Sr$_2$MgPd$_2$ (space group C2/m, no. 12) by r2SCAN meta-GGA → d$_{NN}$(Mg–Pd) 2.72 angstrom, NN Pd–Pd separation 2.76 angstrom, d$_{NN}$(Sr–Pd) 3.17 angstrom
Pd8In2As (space group P4/mmm) by r2SCAN meta-GGA → heat of formation -0.51 eV per atom
C$_2$H$_{14}$B$_2$N$_2$ (space group P2$_1$/c, no. 14) by r2SCAN+rVV10 → Pugh's ductility index (B/G) 2.07, compressional wave velocity 4.28 km s⁻¹, transverse sound velocity 2.32 km s⁻¹, average sound velocity 2.59 km s⁻¹, Debye characteristic temperature 387 K, minimum lattice thermal conductivity 1.3 W/(m·K)
MgZnIn$_2$F$_6$ (space group Fm$\bar{3}$m, no. 225) by r2SCAN meta-GGA → heat of formation -2.59 eV per atom
Ca2TiRh4As3 (space group P-4m2) by r2SCAN meta-GGA → second-order elastic constant C$_{11}$ 184 GPa, second-order elastic constant C$_{12}$ 104 GPa, second-order elastic constant C$_{13}$ 106 GPa, second-order elastic constant C$_{33}$ 215 GPa, second-order elastic constant C$_{44}$ 40.9 GPa, second-order elastic constant C$_{66}$ 73.2 GPa
RbAmSe$_4$ (space group P4/nbm, no. 125) by r2SCAN+rVV10 → NN Se–Se separation 2.39 angstrom, d$_{NN}$(Am–Se) 3.03 angstrom, d$_{NN}$(Rb–Se) 3.52 angstrom
Y$_3$Cu$_2$Zn$_7$ (space group R$\bar{3}$m, no. 166) by r2SCAN meta-GGA → imaginary part of the interband dielectric function at 0.5 eV 124, imaginary part of the interband dielectric function at 0.75 eV 66, imaginary part of the interband dielectric function at 1 eV 36, imaginary part of the interband dielectric function at 1.25 eV 23, imaginary part of the interband dielectric function at 1.5 eV 15, imaginary part of the interband dielectric function at 2 eV 8.3
AgCo4Se8 (space group F-43m) by r2SCAN meta-GGA → number of 4d electrons per silver atom in filled states 9.6, E$_F$-referenced center of mass of the occupied Ag 4d partial DOS -4.69 eV, number of 3d electrons per cobalt atom in filled states 7.7, E$_F$-referenced center of mass of the occupied Co 3d partial DOS -1.63 eV, number of 4p electrons per selenium atom in filled states 4.4, E$_F$-referenced center of mass of the occupied Se 4p partial DOS -3.44 eV